Compound; Case; Theory; Remark; Outward translational energy of desorbed SO3 (estimated, 3.903 eV recoil) [eV]
one-layer MoS2 bearing 5.7 added O atoms per nm²; recoil ejection of SO3 from the surface, kick along the outward normal to the group SO3 as a whole with ligands that it shared with its neighbours, which has 1 S-Mo, 1 S-O and 1 O-Mo bonds to the surface and whose S lies 1.18 Å below the highest atom, 1.40 nm² cell at 0 K; r²SCAN molecular dynamics; "not checked against measurements; may be off, as the trajectory didn't conserve energy well"; 0.36